Simulation summary

Nb2SiTe4 in P21/c (temperature: 300) was studied in r2SCAN+rVV10, where its lattice thermal conductivity along the c axis at 300 K (BTE, r2SCAN) equals 3.02 W m-1 K-1.
GeF4 in I4/mmm (temperature: 300) was studied in r2SCAN+rVV10, where its lattice thermal conductivity along the c axis at 300 K (BTE, r2SCAN) equals 1.50 W m-1 K-1.